Simulation summary

Task: estimate the transition-state theory on HSE06-D3(BJ)//r2SCAN+rVV10 result for the reaction O-H* + Ru(cymene)(chd) → O-Ru(chd)(cymene·H)* (Ru(cymene)(chd) = (1,3-cyclohexadiene)(p-cymene)ruthenium) on methylated amorphous SiO2 with 2.8 Si-CH3/nm² and 1.4 OH/nm² (model of SiOCH) (1.45 nm² cell, gas at 10 Pa) (remark: r2SCAN+rVV10 missed its lab check on sticking probabilities; a lower path may exist; one patch of a glass that a learned potential made; the slab may have a lower form; with estimated vibrations).
Answer: log10 of the forward rate constant from the adsorbed state (s⁻¹) at 250 °C -5.3

Task: estimate the transition-state theory on rev-vdW-DF2//r2SCAN+rVV10 result for the reaction O-H* + MoCl5 → O-MoCl4* + HCl at a full inhibitor layer of ethanol (bound by EtOH + OH* → C2H5O* + H2O; 5.4 per nm²) on a-Al2O3 (7.2 OH/nm²) (1.11 nm² cell, gas at 10 Pa) (remark: not checked against measurements; from a constrained structure, not a true saddle; one patch of a glass that a learned potential made; the slab has a lower form; with estimated vibrations).
Answer: log10 of the forward rate constant from the adsorbed state (s⁻¹) at 400 °C -1.6

Task: estimate the transition-state theory on rev-vdW-DF2//r2SCAN+rVV10 result for the reaction [C5H9O2]* + HfCl4 → Cl* + [C5H9O2]HfCl3 at a full inhibitor layer of pivalic acid (bound by tBuCOOH + NH2* → C5H9O2* + NH3; 3.4 per nm²) on amorphous Si3N4 with 4.3 NH2 and 4.3 NH per 100 Å² of surface (1.16 nm² cell, gas at 10 Pa) (remark: not checked against measurements; from a constrained structure, not a true saddle; its edge-sharing tetrahedra may be unusually reactive; one patch of a glass that a learned potential made; the slab has a lower form; with estimated vibrations).
Answer: log10 of the forward rate constant from the adsorbed state (s⁻¹) at 250 °C -25.1

Task: estimate the transition-state theory on rev-vdW-DF2//r2SCAN+rVV10 result for the reaction MoCl5 → MoCl4* + Cl* at a full inhibitor layer of aniline (bound by aniline + OH* → C6H6N* + H2O; 4.2 per nm²), less one molecule per cell, on a-HfO2 (6.7 OH/nm²) (1.19 nm² cell, gas at 10 Pa) (remark: not checked against measurements; from a constrained structure, not a true saddle; one patch of a glass that a learned potential made; with estimated vibrations).
Answer: log10 of the forward rate constant from the adsorbed state (s⁻¹) at 400 °C 8.4

Q: What does transition-state theory on rev-vdW-DF2//r2SCAN+rVV10 give for the reaction [C5H13O2Si]* + Ru(tmm)(CO)3 → [C5H13O2Si]Ru(tmm)(CO)2* + CO (Ru(tmm)(CO)3 = tricarbonyl(trimethylenemethane)ruthenium) at a full inhibitor layer of trimethoxy(propyl)silane (bound by Si(nPr)(OMe)3 → SiC5H13O2* + CH2O* + ½ H2; 2.0 per nm²) on clean W(110) (1.48 nm² cell, gas at 10 Pa) (remark: not checked against measurements; an unconfirmed saddle; with estimated vibrations)?
A: The log10 of the forward rate constant from the adsorbed state (s⁻¹) at 250 °C is -5.7.